Simulation summary

formula, system, method, remark, electric quadrupole coupling constant C_Q of the O-17 nucleus [MHz], electric field gradient asymmetry parameter
amorphous InGaZnO4, "O atom (bonded to 2 In, 1 Ga and 1 Zn; 2.80 Å from the defect) at interstitial H (charge -1; as a hydroxyl; nearest metals Ga at 2.5 Å, Ga at 2.7 Å, In at 2.7 Å, Zn at 2.7 Å and Ga at 2.8 Å)", DFT-r2SCAN, "such values missed their lab check; a learned potential made the glass; it may ionize in a larger cell; metals trap two of the electrons, and in HSE06 such forms are almost never as stable as charge +1; includes a lasting rearrangement of the glass", -2.00, 0.51